The point defect Ge_Ga in MAX-phase Nb2GaC (substitution level 1/8) was studied in r2SCAN+SOC, where its density of states within about 0.4 eV of the Fermi energy equals 0.400 states/eV per atom.